First-principles data

amorphous Al2O3 with 7.2 OH per nm², N atom (bonded to 3 H, and to Al of the surface) of intact adsorbed NH3, coverage 0.90 per nm²
functional: r²SCAN ΔSCF on r²SCAN+rVV10 geometries
remark: one small patch, and a learned potential made the glass; the surface is metastable, as it has a lower form
binding energy Eb of the nitrogen 1s level with respect to the vacuum level of the surface without adsorbates (calibrated to one measured line): 406.72 eV